Relaxed structures from a DFT study of interstitial Li at the As core of the Lomer edge dislocation in GaAs (F-43m)

They can include metastable forms and reference structures, such as a clean host or a free molecule. Learned potentials proposed many of the starting structures, and made any amorphous part.

The defect in the dipole's cell (As280Ga280Li, charge -3), relaxed in r2SCAN:
561
Lattice="19.9079 -20.1493 -2.0116 19.9108 20.1493 1.9971 0 0 16.0337" pbc="T T T"
As 30.369 -5.093 -0.2
Ga 20.017 -17.979 0.015
As 22.097 -16.546 0.002
As 18.185 -16.429 0.033
Ga 24.436 -12.283 -0.012
Ga 16.542 -12.159 0.01
Ga 20.454 -12.236 0.003
Ga 12.625 -12.011 0.009
As 26.498 -10.891 -0.021
As 18.524 -10.766 0.003
As 22.457 -10.806 -0.006
As 10.611 -10.7 0.006
As 14.628 -10.701 0.006
Ga 8.63 -6.694 0.006
Ga 12.586 -6.694 0.004
Ga 16.477 -6.583 0.003
Ga 20.335 -6.489 -0.003
Ga 24.336 -6.482 -0.011
Ga 28.349 -6.49 -0.031
Ga 32.534 -6.398 -0.038
As 10.608 -5.375 0.003
As 6.73 -5.238 0.005
As 14.487 -5.239 0.002
As 18.322 -5.047 -0.003
As 22.266 -5.035 -0.011
As 26.273 -4.987 -0.026
As 34.699 -4.958 0.045
Ga 9.403 -1.247 0.002
Ga 11.832 -1.248 0.002
Ga 5.593 -0.821 0.005
Ga 15.648 -0.821 -0.002
Ga 1.618 -0.73 0.015
Ga 19.641 -0.737 -0.004
Ga 23.653 -0.696 -0.009
Ga 27.695 -0.672 -0.032
Ga 37.46 -0.679 0.017
Ga 33.7 -0.477 0.197
Ga 30.349 -3.427 1.705
As 19.632 -19.379 2.015
Ga 22.288 -15.127 2.009
Ga 18.345 -15.046 2.042
As 24.365 -13.728 1.999
As 20.37 -13.641 2.018
As 16.476 -13.532 2.018
Ga 10.609 -9.358 2.011
Ga 14.615 -9.357 2.011
Ga 18.518 -9.375 2.009
Ga 22.449 -9.364 2
Ga 26.479 -9.413 1.995
Ga 30.512 -9.38 1.975
As 8.604 -8.037 2.01
As 12.614 -8.036 2.009
As 16.562 -7.952 2.008
As 20.45 -7.911 2.002
As 24.443 -7.935 1.996
As 28.457 -7.918 1.996
Ga 10.616 -4.041 2.007
Ga 6.858 -3.877 2.009
Ga 14.377 -3.877 2.006
Ga 18.127 -3.632 2.001
Ga 22.07 -3.6 1.995
Ga 26.118 -3.525 1.991
Ga 34.954 -3.454 2.049
As 8.798 -2.521 2.006
As 12.437 -2.523 2.007
As 5.154 -2.213 2.01
As 16.085 -2.215 2.002
As 19.998 -2.145 1.998
As 23.97 -2.114 1.99
As 37.125 -2.092 2.012
As 28.061 -2.031 1.983
Ga 8.211 1.919 2.005
Ga 13.033 1.918 2.002
Ga 4.102 2.113 2.013
Ga 17.149 2.108 2
Ga 21.155 2.155 1.999
Ga 25.079 2.215 1.985
Ga 28.812 2.6 2.009
Ga 32.27 2.619 2.011
As 10.621 3.122 2.001
As 6.275 3.481 2.005
As 14.971 3.477 2
As 19.067 3.594 2
As 23.031 3.65 1.993
As 26.786 3.883 1.995
As 34.289 3.91 2.018
As 30.533 4.223 1.999
Ga 8.601 7.732 1.993
Ga 12.626 7.736 1.993
Ga 16.696 7.874 1.998
Ga 20.687 7.903 2.001
Ga 24.596 7.982 2
Ga 28.509 8.136 2.003
As 10.609 9.251 1.989
As 14.628 9.272 1.995
As 18.68 9.342 2.006
As 22.612 9.379 2.002
As 26.505 9.446 2.002
Ga 24.647 13.569 2.004
Ga 16.744 13.692 2.025
Ga 20.777 13.666 2.01
As 18.842 15.123 2.016
As 22.8 15.104 2.007
As 33.106 -1.894 2.113
Ga 36.073 2.326 2.082
Ga 28.561 -6.291 3.914
Ga 32.49 -6.275 3.917
As 30.521 -4.727 3.877
Ga 19.994 -17.986 4.023
As 22.082 -16.553 4.01
As 18.14 -16.464 4.039
Ga 24.441 -12.278 4.007
Ga 16.539 -12.158 4.022
Ga 20.46 -12.229 4.02
Ga 12.621 -12.012 4.019
As 26.505 -10.886 4.002
As 18.524 -10.766 4.015
As 22.462 -10.801 4.008
As 10.609 -10.7 4.016
As 14.625 -10.701 4.017
Ga 8.633 -6.694 4.014
Ga 12.591 -6.693 4.012
Ga 16.487 -6.58 4.011
Ga 20.356 -6.482 4.004
Ga 24.386 -6.456 3.993
As 10.612 -5.375 4.011
As 6.732 -5.238 4.013
As 14.493 -5.239 4.011
As 18.336 -5.046 4.005
As 22.295 -5.031 3.998
As 26.342 -4.968 3.989
As 34.708 -4.945 4.018
Ga 9.403 -1.246 4.011
Ga 11.833 -1.248 4.011
Ga 5.586 -0.821 4.014
Ga 15.653 -0.822 4.006
Ga 1.6 -0.73 4.022
Ga 19.651 -0.737 4.003
Ga 23.673 -0.695 3.998
Ga 37.414 -0.674 4.021
Ga 27.686 -0.634 4.009
As 7.775 0.535 4.01
As 13.464 0.534 4.006
As 3.727 0.708 4.016
As 17.52 0.703 4.003
As 21.537 0.755 4
As 25.543 0.848 3.984
As 29.301 1.26 4.007
As 31.819 1.273 4.014
Ga 10.62 4.653 4.004
Ga 6.425 4.925 4.01
Ga 14.814 4.924 4.004
Ga 18.861 5.018 4.005
Ga 22.827 5.057 4.002
Ga 26.684 5.261 3.999
Ga 34.372 5.279 4.021
Ga 30.525 5.525 4.005
As 8.591 6.23 4.003
As 12.645 6.232 4.003
As 16.779 6.424 4.006
As 20.795 6.483 4.005
As 24.67 6.603 4.002
As 28.519 6.8 4.004
As 32.528 6.807 4.011
Ga 14.627 10.772 3.997
Ga 18.676 10.79 4.013
Ga 22.612 10.774 4.008
Ga 26.515 10.791 4.008
As 16.679 12.226 4.023
As 20.678 12.239 4.013
As 24.568 12.198 4.008
As 12.631 12.274 3.99
Ga 23.023 16.518 4.011
Ga 19.095 16.558 4.019
As 21.165 18.014 4.014
Ga 33.527 -0.567 4.098
As 35.604 0.932 4.055
Li 30.556 -3.121 5.898
As 19.595 -19.39 6.021
Ga 18.33 -15.064 6.035
Ga 22.279 -15.133 6.014
As 20.357 -13.652 6.02
As 24.358 -13.736 6.004
As 16.472 -13.534 6.026
Ga 10.61 -9.357 6.019
Ga 14.617 -9.354 6.019
Ga 18.525 -9.37 6.016
Ga 22.466 -9.353 6.006
Ga 26.53 -9.351 5.98
Ga 30.527 -9.339 5.98
As 8.604 -8.036 6.019
As 12.615 -8.035 6.017
As 16.566 -7.95 6.016
As 20.461 -7.907 6.009
As 24.463 -7.919 5.995
As 28.52 -7.819 5.952
Ga 10.614 -4.041 6.015
Ga 6.851 -3.875 6.017
Ga 14.377 -3.876 6.014
Ga 18.133 -3.631 6.008
Ga 22.083 -3.595 6
Ga 26.171 -3.474 5.982
Ga 34.878 -3.46 6.023
As 8.794 -2.521 6.014
As 12.435 -2.523 6.016
As 5.142 -2.215 6.017
As 16.088 -2.216 6.01
As 20.005 -2.145 6.005
As 23.985 -2.115 5.997
As 37.07 -2.102 6.015
As 28.093 -1.984 5.979
As 32.992 -1.928 6.039
Ga 8.205 1.917 6.014
Ga 13.033 1.918 6.01
Ga 4.09 2.11 6.021
Ga 17.151 2.107 6.008
Ga 21.159 2.154 6.005
Ga 25.086 2.214 6
Ga 28.808 2.618 6.002
Ga 32.264 2.633 6.004
As 10.62 3.122 6.009
As 6.268 3.478 6.013
As 14.971 3.478 6.009
As 19.068 3.594 6.008
As 23.034 3.65 6.006
As 26.782 3.892 6.004
As 34.285 3.912 6.028
As 30.529 4.237 6.014
Ga 8.61 7.742 6.005
Ga 12.623 7.748 6.005
Ga 16.69 7.884 6.01
Ga 20.685 7.906 6.01
Ga 24.597 7.981 6.009
Ga 28.51 8.133 6.011
As 10.614 9.268 6.002
As 14.622 9.286 6.008
As 18.679 9.344 6.016
As 22.613 9.378 6.012
As 26.506 9.444 6.011
Ga 24.649 13.569 6.013
Ga 16.747 13.707 6.025
Ga 20.779 13.669 6.018
As 18.846 15.126 6.02
As 22.802 15.104 6.014
Ga 36.01 2.262 6.067
As 30.52 -4.83 7.853
Ga 19.984 -17.992 8.022
As 22.072 -16.558 8.014
As 18.123 -16.477 8.033
Ga 24.445 -12.273 7.996
Ga 16.539 -12.159 8.027
Ga 20.457 -12.234 8.017
Ga 12.622 -12.009 8.028
As 26.512 -10.874 7.976
As 18.524 -10.767 8.019
As 22.461 -10.805 8.005
As 10.608 -10.699 8.025
As 14.627 -10.7 8.024
Ga 8.63 -6.692 8.022
Ga 12.59 -6.691 8.021
Ga 16.488 -6.579 8.019
Ga 20.359 -6.481 8.011
Ga 24.39 -6.454 7.996
Ga 28.536 -6.339 7.991
Ga 32.507 -6.329 8.008
As 10.61 -5.375 8.02
As 6.728 -5.238 8.021
As 14.493 -5.238 8.019
As 18.338 -5.046 8.013
As 22.301 -5.031 8.003
As 26.354 -4.971 7.975
As 34.685 -4.955 8.016
Ga 9.398 -1.247 8.018
Ga 11.829 -1.246 8.018
Ga 5.572 -0.823 8.022
Ga 15.655 -0.823 8.013
Ga 1.571 -0.735 8.029
Ga 19.657 -0.739 8.01
Ga 23.685 -0.697 8
Ga 37.361 -0.688 8.022
Ga 27.711 -0.633 7.952
Ga 33.346 -0.627 8.045
As 7.765 0.532 8.017
As 13.464 0.532 8.013
As 3.707 0.703 8.024
As 17.523 0.701 8.011
As 21.543 0.753 8.008
As 25.553 0.846 8.011
As 29.28 1.287 8.017
As 31.785 1.298 8.02
Ga 10.619 4.654 8.011
Ga 6.424 4.923 8.016
Ga 14.812 4.926 8.011
Ga 18.858 5.02 8.011
Ga 22.822 5.062 8.008
Ga 26.683 5.263 8.011
Ga 34.368 5.278 8.03
Ga 30.522 5.528 8.022
As 8.591 6.231 8.009
As 12.644 6.235 8.009
As 16.776 6.426 8.013
As 20.791 6.486 8.014
As 24.669 6.604 8.013
As 28.516 6.802 8.017
As 32.526 6.807 8.023
Ga 14.606 10.81 7.999
Ga 18.671 10.795 8.021
Ga 22.61 10.775 8.017
Ga 26.515 10.791 8.016
As 16.675 12.237 8.025
As 20.675 12.242 8.021
As 24.568 12.198 8.017
As 12.618 12.344 7.972
Ga 23.007 16.52 8.018
Ga 19.059 16.562 8.023
As 21.139 18.01 8.02
As 35.507 0.869 8.058
Ga 30.485 -3.483 9.913
As 19.601 -19.389 10.027
Ga 18.329 -15.067 10.027
Ga 22.28 -15.131 10.012
As 20.356 -13.653 10.02
As 24.359 -13.732 10
As 16.472 -13.536 10.031
Ga 10.608 -9.356 10.028
Ga 14.615 -9.354 10.026
Ga 18.519 -9.374 10.021
Ga 22.451 -9.364 10.006
Ga 26.488 -9.405 9.985
Ga 30.518 -9.377 9.999
As 8.603 -8.036 10.026
As 12.613 -8.035 10.025
As 16.563 -7.95 10.022
As 20.452 -7.911 10.013
As 24.447 -7.937 9.991
As 28.472 -7.904 9.961
Ga 10.61 -4.04 10.023
Ga 6.844 -3.875 10.025
Ga 14.377 -3.875 10.022
Ga 18.139 -3.631 10.016
Ga 22.102 -3.6 10.007
Ga 26.193 -3.532 9.981
Ga 34.823 -3.511 10.03
As 8.789 -2.522 10.022
As 12.433 -2.523 10.023
As 5.13 -2.217 10.026
As 16.091 -2.216 10.017
As 20.017 -2.147 10.013
As 24.018 -2.118 10.002
As 37.013 -2.108 10.027
As 28.17 -2.029 9.964
Ga 8.2 1.915 10.02
Ga 13.03 1.917 10.015
Ga 4.083 2.107 10.025
Ga 17.147 2.108 10.013
Ga 21.152 2.154 10.009
Ga 25.07 2.222 10.004
Ga 35.992 2.24 10.043
Ga 28.795 2.618 10.025
Ga 32.257 2.631 10.024
As 10.617 3.119 10.014
As 6.263 3.475 10.018
As 14.969 3.477 10.014
As 19.064 3.594 10.013
As 23.024 3.655 10.013
As 26.772 3.894 10.019
As 34.281 3.905 10.034
As 30.521 4.233 10.031
Ga 8.612 7.747 10.006
Ga 12.624 7.752 10.009
Ga 16.686 7.89 10.013
Ga 20.683 7.906 10.02
Ga 24.596 7.981 10.018
Ga 28.509 8.135 10.022
As 10.617 9.276 9.996
As 14.617 9.299 10.005
As 18.677 9.347 10.024
As 22.612 9.379 10.02
As 26.505 9.445 10.021
Ga 24.644 13.571 10.02
Ga 16.74 13.707 10.03
Ga 20.771 13.671 10.025
As 18.833 15.126 10.027
As 22.794 15.104 10.022
As 32.85 -2.009 10.073
As 30.426 -4.919 11.942
Ga 20 -17.985 12.025
As 22.084 -16.55 12.02
As 18.139 -16.468 12.031
Ga 24.43 -12.289 12.005
Ga 16.539 -12.159 12.032
Ga 20.454 -12.236 12.022
Ga 12.624 -12.01 12.036
As 26.493 -10.903 11.988
As 18.523 -10.767 12.026
As 22.456 -10.807 12.012
As 10.61 -10.699 12.032
As 14.627 -10.699 12.031
Ga 8.628 -6.692 12.03
Ga 12.586 -6.692 12.028
Ga 16.48 -6.581 12.025
Ga 20.341 -6.487 12.016
Ga 24.343 -6.486 11.994
Ga 28.406 -6.426 11.96
Ga 32.555 -6.363 12.022
As 10.607 -5.375 12.028
As 6.727 -5.237 12.029
As 14.488 -5.239 12.026
As 18.326 -5.046 12.022
As 22.276 -5.034 12.013
As 26.29 -4.993 11.991
Ga 9.397 -1.247 12.025
Ga 11.827 -1.246 12.025
Ga 5.574 -0.823 12.028
Ga 15.649 -0.822 12.019
Ga 1.577 -0.735 12.033
Ga 19.645 -0.738 12.013
Ga 23.662 -0.699 11.999
Ga 37.374 -0.69 12.027
Ga 27.696 -0.648 11.959
As 7.765 0.533 12.025
As 13.46 0.533 12.02
As 3.71 0.704 12.03
As 17.516 0.702 12.016
As 21.532 0.754 12.011
As 25.545 0.832 11.994
As 35.515 0.864 12.038
As 29.27 1.268 12.036
As 31.778 1.296 12.041
Ga 10.618 4.652 12.015
Ga 6.421 4.923 12.018
Ga 14.813 4.924 12.017
Ga 18.859 5.018 12.016
Ga 22.825 5.059 12.02
Ga 26.683 5.265 12.023
Ga 34.367 5.276 12.034
Ga 30.525 5.528 12.034
As 8.589 6.229 12.008
As 12.644 6.232 12.011
As 16.777 6.424 12.014
As 20.793 6.483 12.023
As 24.668 6.604 12.023
As 28.518 6.802 12.028
As 32.528 6.808 12.03
Ga 14.624 10.779 12.023
Ga 18.671 10.795 12.029
Ga 22.609 10.775 12.024
Ga 26.513 10.793 12.024
As 16.672 12.237 12.033
As 20.675 12.241 12.027
As 24.566 12.199 12.024
As 12.629 12.293 12.015
Ga 22.99 16.52 12.027
Ga 19.021 16.558 12.034
As 21.113 18.006 12.03
As 34.693 -4.942 12.059
Ga 33.343 -0.608 12.08
Ga 30.026 -3.463 13.872
As 19.655 -19.373 14.039
Ga 18.334 -15.06 14.036
Ga 22.284 -15.131 14.025
As 24.36 -13.734 14.017
As 20.361 -13.65 14.029
As 16.476 -13.533 14.039
Ga 10.609 -9.357 14.036
Ga 14.615 -9.355 14.035
Ga 18.517 -9.375 14.03
Ga 22.445 -9.367 14.018
Ga 26.468 -9.425 13.988
Ga 30.503 -9.397 14.001
As 8.603 -8.035 14.035
As 12.614 -8.035 14.033
As 16.561 -7.95 14.031
As 20.448 -7.91 14.023
As 24.438 -7.937 14.009
As 28.449 -7.925 13.971
Ga 10.609 -4.041 14.032
Ga 6.854 -3.876 14.034
Ga 14.365 -3.878 14.031
Ga 18.1 -3.634 14.026
Ga 22.006 -3.608 14.018
Ga 25.958 -3.554 13.993
As 8.793 -2.52 14.031
As 12.427 -2.523 14.03
As 5.15 -2.213 14.036
As 16.068 -2.213 14.026
As 19.96 -2.142 14.021
As 23.88 -2.113 14.013
As 27.844 -2.059 13.952
As 37.13 -2.099 14.044
Ga 8.205 1.917 14.026
Ga 13.032 1.917 14.024
Ga 4.091 2.11 14.031
Ga 17.151 2.107 14.022
Ga 21.158 2.153 14.018
Ga 25.092 2.203 14.013
Ga 36.008 2.264 14.023
Ga 28.804 2.612 14.043
As 10.618 3.121 14.021
As 6.268 3.479 14.024
As 14.971 3.477 14.022
As 19.068 3.593 14.021
As 23.039 3.642 14.019
As 26.78 3.889 14.027
As 34.28 3.907 14.041
As 30.53 4.226 14.038
Ga 8.602 7.728 14.015
Ga 12.625 7.734 14.018
Ga 16.697 7.872 14.022
Ga 20.685 7.906 14.027
Ga 24.596 7.983 14.027
Ga 28.509 8.138 14.03
As 10.61 9.249 14.009
As 14.628 9.268 14.016
As 18.677 9.344 14.031
As 22.612 9.379 14.028
As 26.504 9.447 14.028
Ga 24.643 13.57 14.027
Ga 16.745 13.698 14.044
Ga 20.772 13.668 14.031
As 18.835 15.126 14.042
As 22.794 15.104 14.031
Ga 35.003 -3.512 14.091
Ga 32.264 2.619 14.059
As 33.314 -1.787 14.226
Ga 31.082 -2.075 15.532
As 7.777 0.537 16.034
As 13.461 0.535 16.03
As 3.736 0.711 16.041
As 17.515 0.704 16.028
As 21.528 0.757 16.026
As 25.547 0.824 16.016
As 29.292 1.244 16.031
As 31.824 1.245 16.045
Ga 10.619 4.649 16.026
Ga 6.421 4.921 16.03
Ga 14.816 4.92 16.027
Ga 18.863 5.014 16.027
Ga 22.827 5.057 16.023
Ga 26.685 5.263 16.031
Ga 34.376 5.276 16.046
Ga 30.525 5.53 16.037
As 8.588 6.225 16.023
As 12.646 6.226 16.024
As 16.782 6.418 16.027
As 20.795 6.482 16.028
As 24.67 6.603 16.03
As 28.518 6.803 16.032
As 32.532 6.805 16.036
Ga 14.636 10.758 16.018
Ga 18.674 10.791 16.037
Ga 22.609 10.775 16.032
Ga 26.513 10.794 16.032
As 16.674 12.23 16.045
As 20.675 12.241 16.036
As 24.566 12.2 16.032
As 12.629 12.257 16.01
Ga 23.021 16.517 16.036
Ga 19.102 16.555 16.048
As 21.163 18.014 16.042
As 35.702 0.987 16.108
